Computed values

PbF₃ (R-3); HSE06+D3; calculated min. direct gap: 4.29 eV; calculated Eg^SOC: 3.82 eV; mass density: 6.09 g/cm3; E_hull (compound itself excluded from the hull): 18 meV/atom
Li₄MgPd₄Al (Cmmm); r2SCAN; average volume per atom: 15 A^3/atom
SrAg2O2 (P41212); r2SCAN; average volume per atom: 19 A^3/atom
Pd2AlO6 (Pbcn), (130) surface; r2SCAN; workfunction: 7.0 eV
Sr₄TiN₄ (P-43m); HSEsol; formation energy: -0.7 eV atom⁻¹
ordered ScTa₀.₅Nb₀.₅Si₂O₈ (P-4m2); r2SCAN; shear modulus of elasticity: 114 GPa; E-modulus: 295 GPa
Cu₃Pt₂Ta₂O₁₂ (Pn-3); r2SCAN+U; formation energy: -1.6 eV atom⁻¹
VFeB₆ (Pmmn); r2SCAN; shear modulus of elasticity: 202 GPa; E-modulus: 487 GPa
Tl₈Ge₅O₁₄ (R-3c); r2SCAN; shear modulus of elasticity: 11 GPa; E-modulus: 29 GPa
NaLi₄Ti₁₀B₂₄ (P6/mmm); r2SCAN; compression modulus: 81 GPa
Na₆Sn₂(BO₃)₄(SO₄) (Fd-3), F replacing O; the study of a defect in HSE06 (on r2SCAN's structures); EA − E_VBM of the defect (HSE06): 4.05 eV; HSE06 energy separation between the deepest defect level and the nearest band edge: 1.50 eV; HSE06 donor transition level of the dopant below the conduction-band minimum: 1.50 eV
spinel MnRh₂O₄; r2SCAN+U; formation energy: -1.3 eV atom⁻¹